Simulation summary

HfCuZn (P31m), indium substituting for zinc (In<sub>Zn</sub>), site fraction 1/9 by r2SCAN+D3(BJ)-ATM -> substitution energy E<sub>sub</sub> 0.09 eV
ordered BiSbS<sub>0.5</sub>Te<sub>2.5</sub> (P2/m), isolated sheet, N = 2 layers by LDA -> conduction band minimum below the vacuum level 4.57 eV
triclinic magnesium pyrovanadate, arsenic substituting for oxygen (As<sub>O</sub>) (site 2 of 7), dopant: As, 3.57% by r²SCAN -> average nearest-neighbor distance at the doped site 1.780 Å, per-atom volume change ΔV/V<sub>0</sub> 1.615 %
SrMg2PtSi (I4mm), (100) surface, 4.4 Å film by r²SCAN (remark: doubtful) -> DOS near E<sub>F</sub> (about ±0.2 eV) 0.399 states/eV per atom
PtNb<sub>2</sub>Te<sub>6</sub> (C2/m) by optB88-vdW -> DOS near E<sub>F</sub> (about ±0.4 eV) 0.299 states/eV per atom
Cd<sub>6</sub>HgS<sub>3</sub>Te<sub>4</sub> (R3m) by r2SCAN0 -> computed largest spacing between adjacent energy levels near the Fermi level 1.270 eV, computed energy separation between the highest filled and lowest empty states 1.270 eV
Mg<sub>3</sub>La<sub>4</sub>Ag (P4/mmm) by r2SCAN+SOC -> DOS near E<sub>F</sub> (about ±0.4 eV) 0.987 states/eV per atom
TeSe<sub>2</sub>, sulfur substituting for selenium (S<sub>Se</sub>) in a sheet, site fraction 1/24 by HISS -> ionization potential (IP) 5.93 eV
(110) Hf<sub>3</sub>Mn<sub>2</sub>Ir surface (P4/mmm), 8.9-Å-thick slab by r²SCAN (remark: doubtful: it includes the strain energy of another functional's geometry) -> surface formation energy 1.84 J/m²
TiNi<sub>9</sub>Zn<sub>2</sub> (P4/mmm), neutral zinc-site vacancy (V<sub>Zn</sub>), periodic cell with 48 atoms by PBEsol -> DOS near E<sub>F</sub> (about ±0.4 eV) 1.131 states/eV per atom, spin polarization near the Fermi level -31.31 %, largest local magnetic moment (spin contribution) 0.524 μB
SnSi<sub>3</sub>CGe<sub>3</sub> (R3m) by PBEsol -> DOS near E<sub>F</sub> (about ±0.4 eV) 0.060 states/eV per atom
K<sub>3</sub>TiCl<sub>6</sub> (R-3) by HSE06 -> lattice constant a 7.691 Å, length of lattice vector c 17.67 Å, density 2.079 g/cm3, mean NN distance 2.651 Å, mean interatomic distance between potassium and its 6 nearest neighbouring atoms 3.184 Å
B<sub>4</sub>P<sub>2</sub>AsSb (P-4m2), neutral phosphorus-site vacancy (V<sub>P</sub>), 32-atom host supercell, chemical potentials taken from the elemental phases by r2SCAN+D4 (remark: doubtful: it includes the strain energy of another functional's geometry) -> E<sub>form</sub> 5.12 eV
(010) V<sub>5</sub>Mn<sub>6</sub>Si surface (Cmmm), 6.0-Å-thick slab by PBEsol (remark: doubtful) -> E<sub>vac</sub> − E<sub>F</sub> 5.04 eV
Mg<sub>4</sub>Pt<sub>2</sub>Ga<sub>3</sub>, (100) thin film, slab thickness of about 14 Å, indexed in the ordered cell, Mg atoms nearest the surface replaced with In by PBEsol -> E<sub>vac</sub> − E<sub>F</sub> 4.26 eV
BaSrTlInI<sub>6</sub> (R3) by SevenNet-l3i5 (machine-learned potential) -> formation energy from the elements -1.39 eV per atom